DFT results

crystal; symmetry; case; functional; remark; result; measured
MnIrCoGe; F-43m; -; DFT (PBEsol); -; Debye temperature (elastic) 351.5 K; -
ordered Mg0.75Zn0.25O; Pm-3m; -; r2SCANh; -; calculated band gap 3.98 eV; -
NaCu3O2; P2; -; DFT (PBEsol); without LO-TO splitting; highest-frequency Γ mode without LO–TO splitting 676 1/cm; -
Si3GeSn2; P3m1; -0.75% biaxial strain in the (0001) plane; HSE06 hybrid DFT; -; strain perpendicular to the (0001) plane 0.311 %; -
Pb2CdS2Se; Cm; +3% biaxial strain in the (001) plane, other dimensions held; r2SCAN meta-GGA; without LO-TO splitting; highest-frequency Γ mode without LO–TO splitting 256 1/cm; -
VMo3Ru4; P-6m2; -; MACE-MPA-0 (machine-learned potential); -; lowest optical-branch frequency at the BZ center (negative for an imaginary mode) 38.94 1/cm; -
SrPb3S4; R-3m; -; Hartree-Fock+SOC; -; mean atomic volume 29.6 Å³ per atom; -
Rh2PdAl; P4/mmm; -; DFT (PBEsol); without LO-TO splitting; highest-frequency Γ mode without LO–TO splitting 274 1/cm; -
NaCl-type CaSe; -; -; r2SCAN meta-GGA; -; "VRH shear modulus G 36.13 GPa; isotropic Young's modulus in the Voigt–Reuss–Hill (VRH) scheme 88.07 GPa; c11 116.8 GPa; c12 19.82 GPa; c44 29.62 GPa; highest Γ-point phonon frequency of the simulation cell 198.5 1/cm"; -
PbGeSi4; Imm2; -; PET-OMAD-S (machine-learned potential); -; bulk modulus B 67 GPa; -
L12 Pt3Cu; -; -; optPBE-vdW; -; calculated band gap 0.00 eV; -
AlSb; F-43m; +2% uniaxial strain along [110]; WC; -; calculated band gap 0.99 eV; unstrained AlSb (F-43m): band gap 1.6 eV (300 K)
CuBi2MnO6; C2/m; -; BEEF-vdW; not the ground state; ΔE_f -1.24 eV per atom; -
Sc6NiRu2Ir3; C2/m; -; MACE-MPA-0 (machine-learned potential); -; ΔE_f -0.81 eV per atom; -
RbLuRuH6; F-43m; -; DFT (PBEsol); -; "lowest optical-branch frequency at the BZ center (negative for an imaginary mode) 26.56 1/cm; ε_∞ (isotropic average) 5.538; zero-frequency electronic refractive index (directional average) 2.353; birefringence Δn (n_e − n_o) 0.000"; -
Ba3Mn2S6; I4/mmm; -; DFT (PBEsol); -; calculated band gap 0.00 eV; -
Gd2Si2O7; C2/m; -; HSE06 hybrid DFT; -; "VRH shear modulus G 58.13 GPa; isotropic Young's modulus in the Voigt–Reuss–Hill (VRH) scheme 153.5 GPa; maximum local spin moment 6.933 μB; polycrystalline Poisson's ratio ν (Hill average) 0.320; isotropic aggregate V_P 6.378 km s⁻¹; aggregate shear-wave velocity V_S 3.280 km s⁻¹"; -
LaAu4Pd; F-43m; -; LDA (VWN); -; DOS within ~0.2 eV of E_F 0.558 states/eV per atom; -
In4Ni4BiSb3; P-43m; -; HSE03; -; DOS within ~0.4 eV of E_F 0.360 states/eV per atom; -
TiFeCoIn; F-43m; -; vdW-DF2; -; mean atomic volume 14.8 Å³ per atom; -
Pb4Se2TeS; Cm; -; optB86b-vdW; doubtful; m_e* 0.15 m_e; -
AuScTe2; I-42d; -; r2SCAN meta-GGA; -; "mass per unit volume 6.237 g/cc; average nearest-neighbor distance 2.771 Å; lattice parameter along the a axis 6.354 Å; lattice parameter c 13.11 Å; ⟨d_NN⟩ (Sc site, 4-fold coordination) 2.802 Å"; -
WMoRuPt; Pmmm; -; DFT-LDA; doubtful: it includes the strain energy of another functional's geometry; ΔE_f -0.19 eV per atom; -
CrIr3; Pm-3m; +1.5% biaxial strain in the (110) plane, other dimensions held; LDA (VWN); -; magnetic moment per atom 0.30 μB/atom; -